First-principles data

Compound & Case & Theory & Remark & Segregation energy from layer 5 to the adatom position, negative if favorable [eV] & ΔE$_{seg}$, 5th atomic layer → outermost-layer site bearing an adatom (< 0 if favourable) [eV] & Segregation energy from the fifth atomic layer to a threefold top-layer site (negative if favourable) [eV] & Energy of segregation to atomic layer 3 from atomic layer 5 (negative values favor segregation) [eV] \\
\hline
(2×2) reconstruction of clean InAs(111)B & neutral C atom on As's site, cell cross-section 1.92 nm² parallel to the surface & RPBE//r²SCAN+rVV10 & r2SCAN+rVV10 missed its lab check & -0.08 & -0.05 & 0.34 & -0.27 \\